First-principles data

PBEsol ΔSCF on r²SCAN geometries run on wurtzite AlN (P63mc), Ge on Al's site next to interstitial N, charge -2, atom: Al with 5 N at 1.85 to 2.03 Å, 2.0 Å from the defect (remark: such values missed their lab check, which had only other elements) finished: ΔEB(Al 2p) relative to the perfect crystal = -1.35 eV